DFT results

r²SCAN+D3 run on Nb6C3P2SI (space group R3m) finished: net moment = 0.0 μB per atom
DFT (r2SCAN) run on (103)-oriented orthorhombic AcNiRu surface (space group Imma) (remark: perhaps lowered by a distortion) finished: surface energy = 1.0 J/m²
DFT (r2SCAN) run on CaTi2VSb4 (space group Fmmm) finished: energy of formation = -0.6 eV per atom
DFT (r2SCAN) run on Ru2VSi (space group Fm-3m) finished: shear modulus = 149 GPa, Young's modulus = 378 GPa
r²SCAN+rVV10 run on (311)-oriented cubic Mg4ON2 surface (space group Fd-3m) (remark: may be polar) finished: surface energy = 1.8 J/m²
DFT (r2SCAN) run on rhombohedral Ba4IrO6 (space group R-3c) finished: density = 7.26 g/cm³, energy above competing phases = -9 meV/atom, cohesive energy = 5.32 eV/atom
DFT (r2SCAN) run on pyrite-type PtP2 (space group Pa-3), (100) surface finished: surface energy = 1.6 J/m²
r²SCAN+rVV10 run on triclinic HoPSe4 (space group P-1) finished: energy of formation = -1.0 eV per atom